## amorphous In-Ga-Zn oxide (In:Ga:Zn = 1:3:2), O atom (bonded to 2 Ga and 1 Zn; 3.28 Å from the defect) at an O vacancy (charge 0; the missing O was bonded to 1 In, 1 Ga and 1 Zn; nearest metals Zn at 1.7 Å, In at 2.0 Å, Ga at 2.6 Å, Zn at 3.2 Å and Ga at 3.6 Å)
HSE06 on r2SCAN geometries results
remark: such values missed their lab check; a learned potential made the glass
C_Q (e²qQ/h) of ¹⁷O: 5.81 MHz

## calcium-doped HfO2 in the polar Pca2_1 phase, Ca on 9.38% of cation sites with compensating V_O on 4.69% of O sites, stress-free, one quasi-random Hf29Ca3O61 cell
r2SCAN+rVV10 results
remark: the polar phase is strongly distorted; a more distorted form of the stress-free polar phase is lower
V/N_cation: 33.51 Å³
average polar anion displacement relative to the fluorite structure: 0.186 Å

## XeF2 adsorbed on Si(110), with one H on each top Si atom, coverage 0.80 per nm², intact
r2SCAN+rVV10 results
remark: at best metastable, as a reacted form is lower in r2SCAN+rVV10
net charge of the adsorbed species by Bader partitioning: -0.02 e
adsorption-induced vacuum level shift: 0.00 eV

## gaseous SeI2, name: selenium diiodide
ωB97M-V without VV10//ωB97X-D3(BJ) results
remark: not checked against measurements
isotropic static electronic polarizability: 15.0 Å³

## Al(N(CH3)2)F2/RhAl(110) (Al/Rh-terminated)
rev-vdW-DF2 results
longest Al-F bond length in the adsorbate: 1.82 Å

## the reaction MoO2Cl2(g) + 3/2 Si2H6(g) → Mo(s) + SiCl2(g) + 2 SiO(g) + 9/2 H2(g)
ωB97M(2) with measured sublimation enthalpies results
remark: the same calculation in ωB97M-V missed its lab check
heat of reaction at 298 K (ΔH): 1.92 eV

## zinc-blende GaP in F-43m, Si on Ga's site, charge +1, no free-carrier scattering
r2SCAN + T-matrix and Boltzmann transport results
remark: this method missed its lab check on dopants that give free carriers; the defect's scattering is probably a little low
phonon thermal conductivity at 300 K and a defect density of 1 × 10¹⁷ cm⁻³: 104 W m-1 K-1
lattice thermal conductivity at 300 K for a defect concentration of 1 × 10¹⁸ cm⁻³: 103 W m-1 K-1
lattice thermal conductivity κl (300 K, 1e19 defects/cm³): 98.6 W m-1 K-1
lattice contribution to the thermal conductivity at 300 K with 1 × 10²⁰ defects per cm³: 72.5 W m-1 K-1
phonon thermal conductivity at 300 K and a defect density of 1 × 10²¹ cm⁻³: 31.5 W m-1 K-1

## surface reaction CH2CHCHCO* + O* ⟶ CHCHCHCO* + OH* on the Rh(111) slab
rev-vdW-DF2 results
remark: not checked against measurements
ΔEr (each adsorbed species calculated separately): 0.31 eV

## Ru(0001) + 1.0 Cl nm⁻² (terrace), etch step *RuO3 + *Cl → RuO3Cl(g) (the Ru is an adatom, and takes Cl from the terrace), 1.01 nm² cell
transition-state theory on rev-vdW-DF2//r2SCAN+rVV10 results
remark: not checked against measurements; a higher saddle may lie on the way; a lower path may exist; a structure isn't fully relaxed; the products lie above the transition state
log10 k for crossing the barrier at 25 °C (k in s⁻¹): -3.5
log10 k for crossing the barrier at 250 °C (k in s⁻¹): 3.8
log10 k for crossing the barrier at 600 °C (k in s⁻¹): 7.7

## thermal ALD of CoSi2 on Si-terminated CoSi2(111) using CoCl2(TMEDA) followed by Si3H8, doses: 10 Pa for 2 s then 100 Pa for 10 s, with 5 s purges, tmeda: tetramethylethylenediamine
a mean-field microkinetic model on r2SCAN+rVV10//rev-vdW-DF2 (worse than guessing on published processes) results
remark: this model missed its lab check; growth from the precursor alone may be false; the precursor already loosens a ligand as it lands; the model has no sink for the precursor's carbon, so any that stays limits growth; some by-products' volatility is assumed; saturation is unsure, as dense layers rebuild the surface; no growth of CoSi2; that may be false, as this functional puts deposition too far uphill; not yet steady
net Co deposition per ALD cycle at 100 °C: 0.00 atoms/nm²
net Si deposition per ALD cycle at 100 °C: 0.025 atoms/nm²

## β-silicon carbide, C self-interstitial, 3C polytype, charge 0, spin 1, about D2d symmetry, nucleus: Si with 4 C at 1.88 to 1.90 Å, 3.05 Å from the atom with the most spin, mean of 4 alike
DD-PBE0 on HSE06 geometries results
remark: the isotropic part lacks core polarization
²⁹Si isotropic hyperfine coupling constant: -4.37 MHz
A_dip(²⁹Si) (A∥ = A_iso + 2A_dip): -0.39 MHz

## α-cristobalite SiO2(101) with 4.9 Q3 silanols (single Si-OH) per nm², reaction O-H* + ZrCl4 → O-ZrCl3* + HCl (first ligand exchange), 1.63 nm² cell
HSE06-D3(BJ)//r2SCAN+rVV10 results
remark: r2SCAN+rVV10 missed its lab check on barriers; a lower path may exist; the saddle may be that of another motion
Ea (relative to the adsorbed state): 0.65 eV
ETS relative to separated reactants: -0.58 eV
barrier for the back reaction out of an intermediate: 0.32 eV
overall energy barrier including desorption (largest rise from any state to a later one): 0.72 eV

## non-crystalline Ga-Zn oxide of metal composition Ga:Zn = 1:2, O atom (bonded to 1 Ga and 2 Zn; 3.62 Å from the defect) at an O vacancy (charge +2; the missing O was bonded to 4 Zn; nearest metals Zn at 2.2 Å, Zn at 2.6 Å, Zn at 3.0 Å, Ga at 3.1 Å and Zn at 3.2 Å)
LAK on r2SCAN geometries results
remark: such values missed their lab check; a learned potential made the glass
C_Q (e²qQ/h) of ¹⁷O: 4.10 MHz

## gaseous AlH2(NH3), name: amminedihydridoaluminium
ωB97M-V without VV10//ωB97X-D3(BJ) results
dipole moment: 5.28 D

## isolated Mo adatom on Cu(110) under 1.5% biaxial tensile strain
RPBE results
remark: not checked against measurements; the adatom is metastable, as it's lower once it enters or rearranges the surface
Ea for hopping along the fast-diffusion direction: 0.153 eV
activation energy for adatom hopping in the second easiest direction: 1.230 eV
exchange-mechanism migration barrier of the adatom at the surface: 0.177 eV

## Mo_2 cluster on the clean AlN(10-10) surface, lowest form found, unreacted with the surface
DFT-PBEsol results
remark: the same calculation in r2SCAN+rVV10 missed its lab check
island binding energy per atom with respect to well-separated adatoms (> 0 if bound): 1.43 eV
energy to remove one atom from the cluster as an isolated adatom: 2.87 eV
formation energy per metal atom (reference: bulk metal): 2.74 eV
Eb/n relative to isolated gas-phase atoms (positive = bound): 4.38 eV